DFT results

At the r²SCAN level, a neutral Se vacancy in Pb4S3Se (space group R-3m) (32-atom simulation cell, with respect to the elemental phases) (remark: doubtful: it includes the strain energy of another functional's geometry) shows a formation energy of 2.5 eV.
At the PBE level, a neutral Ta vacancy (site 2 of 2) in Hf2Ta3C5 (space group C2/m) (30-atom simulation cell, with respect to the elemental phases) (remark: doubtful: it includes the strain energy of another functional's geometry) shows a formation energy of 5.3 eV.
According to MACE-MPA-0+D3(BJ) (machine-learned potential), a neutral Se vacancy (site 7 of 7) in W4Se7Te (space group Pm) (24-atom cell, from the pure elements) has a formation energy of 3.1 eV.
According to SevenNet-l3i5 (machine-learned potential), a neutral Li vacancy (6-fold site) in Li4AgF5 (space group C2/m) (30-atom cell, from the pure elements) has a formation energy of 4.3 eV.